{"compound": "FeHf₄₈Mg₁₅N₁₆", "space_group": "Fmm2", "method": "GGA-PBEsol", "remark": "the magnetic order is undecided", "maximum magnetic moment on an individual atom [Bohr magnetons]": 1.50, "μ_0M_s [T]": 0.00, "absolute spin polarisation at the Fermi level [%]": 0.00, "energy of the lowest non-ferromagnetic order relative to the ferromagnetic state [meV per magnetic atom]": -2}
{"compound": "CuLuO₃", "space_group": "Pnma", "method": "HSE06 hybrid DFT", "calculated bandgap [eV]": 1.78}
{"compound": "CoSc₂Th", "space_group": "Cmcm", "method": "r2SCAN+rVV10", "crystal density [g/cm³]": 7.13, "decomposition energy ΔEd (compound minus competing phases) [meV atom⁻¹]": 40, "cohesive energy of the solid [eV atom⁻¹]": 5.05, "DOS(EF) [per eV per atom]": 1.00}
{"compound": "AcNaS₂", "space_group": "I4₁/amd", "method": "r2SCAN meta-GGA", "E_f [eV atom⁻¹]": -2.11}